Simulation summary

Formula & Case & Method & Remark & Result \\
\hline
clean monoclinic HfO$_{2}$(001) surface & F atom (bonded to 2 Hf of the surface) of reacted MoF6 (split into F4Mo (on Hf and O) and 2 × F (on Hf)), coverage 0.95 per nm² & r2SCAN ΔSCF on r2SCAN+rVV10 geometries & not checked against measurements; the surface is metastable, as it has a lower form; other products may be lower & F 1s XPS chemical shift referenced to the F atom bonded to Mo in the free MoF$_{6}$ molecule -2.90 eV; initial-state component of the F 1s binding energy shift with respect to F bound to Mo in gaseous MoF$_{6}$ -2.04 eV; final-state relaxation contribution to the F 1s chemical shift from fluorine bonded to molybdenum in the free MoF$_{6}$ molecule -0.86 eV \\
(101)-oriented alpha-cristobalite SiO$_{2}$ with 4.9 Q3 Si-OH surface sites per nm² & band of the Si-O stretch of OH bonded to Ga and Si (one mode per cell) at the reacting site after the step O-SiMe3* + GaMe3 → O-GaMe2* + SiMe4 (earlier: SiMe3(NMe2) binds at O-H and loses NMe2 as HNMe2), 1.6 nm² cell & DFT (PBEsol) & not checked against measurements; the product may have lower forms & IR intensity per cell with the field normal to the surface 44 km/mol \\